Computed values

high-pressure clinoenstatite (MgSiO3), O vacancy (V_O), 8f (0.12, 0.27, 0.13) / DD-RSH-CAM (remark: further charges may be stable) / charge-state transition level (2+/0) referenced to the VBM: 4.77 eV / charge-state transition level (2+/0) under the CBM: 4.22 eV